1. cubic Ti$_{17}$Al$_{12}$ (space group I-43m): r2SCAN Ti 3d partial density of states at the Fermi level per eV per Ti atom 0.63, Al 3p partial density of states at the Fermi level per eV per Al atom 0.16
2. LiMgPtGe (space group F-43m): r2SCAN Pt 5d partial density of states at the Fermi level per eV per Pt atom 0.25, Ge 4s partial density of states at the Fermi level per eV per Ge atom 0.059, Ge 4p partial density of states at the Fermi level per eV per Ge atom 0.58
3. Mg4NiPd (space group P4/mmm): r2SCAN Ni 3d partial density of states at the Fermi level per eV per Ni atom 0.65, Pd 4d partial density of states at the Fermi level per eV per Pd atom 0.15
4. tetragonal V$_2$Ni$_9$Ga (space group P4/mmm): r2SCAN V 3d partial density of states at the Fermi level per eV per V atom 1.66, Ni 3d partial density of states at the Fermi level per eV per Ni atom 0.41, Ga 4s partial density of states at the Fermi level per eV per Ga atom 0.014, Ga 4p partial density of states at the Fermi level per eV per Ga atom 0.33
5. Mn2Rh3Sn (space group Cmmm): r2SCAN Mn 3d partial density of states at the Fermi level per eV per Mn atom 0.16, Rh 4d partial density of states at the Fermi level per eV per Rh atom 0.17, Sn 5s partial density of states at the Fermi level per eV per Sn atom 0.015, Sn 5p partial density of states at the Fermi level per eV per Sn atom 0.11
6. orthorhombic Ca$_2$Cu$_3$ (space group Immm): r2SCAN Ca 3d partial density of states at the Fermi level per eV per Ca atom 0.46, Cu 3d partial density of states at the Fermi level per eV per Cu atom 0.069
7. tetragonal SrAg$_2$Zn$_2$ (space group I4/mmm): r2SCAN Sr 4d partial density of states at the Fermi level per eV per Sr atom 0.65, Ag 4d partial density of states at the Fermi level per eV per Ag atom 0.037, Zn 3d partial density of states at the Fermi level per eV per Zn atom 0.005
8. Hf2Pt9In (space group P4/mmm): r2SCAN Hf 5d partial density of states at the Fermi level per eV per Hf atom 0.075, Pt 5d partial density of states at the Fermi level per eV per Pt atom 0.41, In 5s partial density of states at the Fermi level per eV per In atom 0.019, In 5p partial density of states at the Fermi level per eV per In atom 0.070
9. tetragonal V$_4$Al$_5$ (space group I4/mmm): r2SCAN V 3d partial density of states at the Fermi level per eV per V atom 0.65, Al 3p partial density of states at the Fermi level per eV per Al atom 0.18
10. trigonal AcRhRuO$_6$ (space group P312): r2SCAN Rh 4d partial density of states at the Fermi level per eV per Rh atom 0.60, Ac 6d partial density of states at the Fermi level per eV per Ac atom 0.019, Ac 5f partial density of states at the Fermi level per eV per Ac atom 0.014, Ru 4d partial density of states at the Fermi level per eV per Ru atom 0.10, O 2p partial density of states at the Fermi level per eV per O atom 0.088
11. hexagonal HfMnGa (space group P6$_3$/mmc): r2SCAN Hf 5d partial density of states at the Fermi level per eV per Hf atom 0.55, Mn 3d partial density of states at the Fermi level per eV per Mn atom 0.46, Ga 4s partial density of states at the Fermi level per eV per Ga atom 0.007, Ga 4p partial density of states at the Fermi level per eV per Ga atom 0.12
12. orthorhombic Ni$_5$Si$_2$P$_3$ (space group Pbca): r2SCAN Ni 3d partial density of states at the Fermi level per eV per Ni atom 0.31, Si 3p partial density of states at the Fermi level per eV per Si atom 0.23, P 3p partial density of states at the Fermi level per eV per P atom 0.20
13. tetragonal La$_5$Si$_3$O (space group I4/mcm): r2SCAN La 5d partial density of states at the Fermi level per eV per La atom 0.98, La 4f partial density of states at the Fermi level per eV per La atom 0.083, Si 3p partial density of states at the Fermi level per eV per Si atom 0.13, O 2p partial density of states at the Fermi level per eV per O atom 0.061
14. orthorhombic Ba$_2$AlGe$_3$ (space group Fmmm): r2SCAN Ba 5d partial density of states at the Fermi level per eV per Ba atom 0.52, Al 3p partial density of states at the Fermi level per eV per Al atom 0.35, Ge 4s partial density of states at the Fermi level per eV per Ge atom 0.12, Ge 4p partial density of states at the Fermi level per eV per Ge atom 0.29
15. tetragonal SrMgAu$_2$Sn (space group I-4m2): r2SCAN Sr 4d partial density of states at the Fermi level per eV per Sr atom 0.79, Au 5d partial density of states at the Fermi level per eV per Au atom 0.10, Sn 5s partial density of states at the Fermi level per eV per Sn atom 0.037, Sn 5p partial density of states at the Fermi level per eV per Sn atom 0.82
16. rhombohedral Ca$_2$Pd$_7$ (space group R-3m): r2SCAN Ca 3d partial density of states at the Fermi level per eV per Ca atom 0.11, Pd 4d partial density of states at the Fermi level per eV per Pd atom 0.85
17. Mg2PdAu8 (space group C2/m): r2SCAN Pd 4d partial density of states at the Fermi level per eV per Pd atom 0.20, Au 5d partial density of states at the Fermi level per eV per Au atom 0.068
18. rhombohedral La$_8$O$_5$N$_3$ (space group R-3m): r2SCAN La 5d partial density of states at the Fermi level per eV per La atom 0.43, La 4f partial density of states at the Fermi level per eV per La atom 0.088, O 2p partial density of states at the Fermi level per eV per O atom 0.036, N 2p partial density of states at the Fermi level per eV per N atom 0.040
19. cubic LaAu$_2$Sn (space group Fm-3m): r2SCAN La 5d partial density of states at the Fermi level per eV per La atom 0.43, La 4f partial density of states at the Fermi level per eV per La atom 0.12, Au 5d partial density of states at the Fermi level per eV per Au atom 0.060, Sn 5s partial density of states at the Fermi level per eV per Sn atom 0.056, Sn 5p partial density of states at the Fermi level per eV per Sn atom 0.48
20. monoclinic Y$_4$NiPt$_3$ (space group Pm): r2SCAN Y 4d partial density of states at the Fermi level per eV per Y atom 0.75, Ni 3d partial density of states at the Fermi level per eV per Ni atom 0.31, Pt 5d partial density of states at the Fermi level per eV per Pt atom 0.11
21. orthorhombic Ti$_{12}$Sn$_3$Bi (space group Pmmm): r2SCAN Ti 3d partial density of states at the Fermi level per eV per Ti atom 0.90, Sn 5s partial density of states at the Fermi level per eV per Sn atom 0.014, Sn 5p partial density of states at the Fermi level per eV per Sn atom 0.12, Bi 6s partial density of states at the Fermi level per eV per Bi atom 0.015, Bi 6p partial density of states at the Fermi level per eV per Bi atom 0.11
22. Pd5In2Al (space group Pbam): r2SCAN Pd 4d partial density of states at the Fermi level per eV per Pd atom 0.25, In 5s partial density of states at the Fermi level per eV per In atom 0.038, In 5p partial density of states at the Fermi level per eV per In atom 0.43, Al 3p partial density of states at the Fermi level per eV per Al atom 0.22
23. Zr3SbN (space group Cmcm): r2SCAN Zr 4d partial density of states at the Fermi level per eV per Zr atom 0.56, Sb 5s partial density of states at the Fermi level per eV per Sb atom 0.009, Sb 5p partial density of states at the Fermi level per eV per Sb atom 0.12, N 2p partial density of states at the Fermi level per eV per N atom 0.056
24. tetragonal BaAg$_6$Zn$_2$ (space group P4/mmm): r2SCAN Ba 5d partial density of states at the Fermi level per eV per Ba atom 0.92, Ag 4d partial density of states at the Fermi level per eV per Ag atom 0.039, Zn 3d partial density of states at the Fermi level per eV per Zn atom 0.008